Computed values

1. monoclinic KSbB$_2$O$_6$ in Cc: DFT-r2SCAN mean on site force constant (K) 39 N/m, mean on site force constant (Sb) 615 N/m, mean on site force constant (B) 647 N/m, mean on site force constant (O) 361 N/m
2. monoclinic Mg$_2$BN$_2$Br in C2/c: DFT-r2SCAN mean on site force constant (Mg) 137 N/m, mean on site force constant (B) 599 N/m, mean on site force constant (N) 413 N/m, mean on site force constant (Br) 56 N/m
3. Ho2CuB4O10 in P21/c: DFT-r2SCAN mean on site force constant (Ho) 260 N/m, mean on site force constant (Cu) 226 N/m, mean on site force constant (B) 472 N/m, mean on site force constant (O) 345 N/m
4. orthorhombic lead antimonate in Ima2: DFT-r2SCAN mean on site force constant (Pb) 95 N/m, mean on site force constant (Sb) 520 N/m, mean on site force constant (O) 192 N/m